Calculated properties

KInS2 (I-42d); r2SCAN+rVV10; decomposition energy ΔE_d (compound minus competing phases): 37 meV per atom
Fe7RhH (I-4m2); DFT-r2SCAN; decomposition energy ΔE_d (compound minus competing phases): 30 meV per atom; density of states at the Fermi level: 0.35 per eV per atom